We ran SevenNet-0 (machine-learned potential) on Cl1 H1 O1 Sn1 (Pmm2) and found that its formation energy is -1.04 eV/atom.
We ran PET-OMat-S (machine-learned potential) on Ge1 Pd4 Si3 (Pm) and found that its formation energy is -0.50 eV/atom.